DFT results

Compound  Symmetry  Theory  Result
hexagonal FeMoCl6  P-62m  r2SCAN+U+rVV10  ρ_calc 3.05 g cm⁻³; formation energy with respect to competing phases 52 meV per atom
cubic LiCoTe  F-43m  r2SCAN meta-GGA  atomic volume 20.1 Å3/atom
orthorhombic SrPd2Bi  Pmmn  r2SCAN+rVV10  net magnetization 0.00 μ_B/atom
Sr2RuO5  C2  r2SCAN meta-GGA  net magnetization 0.00 μ_B/atom